Simulation summary

| crystal | space group | theory | HSE06 spin splitting at the valence band maximum [meV] | valley splitting Δ_v of the valence band edge at the HSE06 level [meV] |
|---|---|---|---|---|
| SnH6S2Cl6 | P321 | HSE06 with spin-orbit coupling | 4 | 0.000 |